DFT results

[r2SCAN] TiNi2Cu (Pmmn, #59), (010) face, terminated by half a plane of Ni over TiCu: work function φ = 4.3 eV
[r2SCAN] NdOs4B4 (P42/n), (110) surface, ending in B over Os: work function φ = 5.2 eV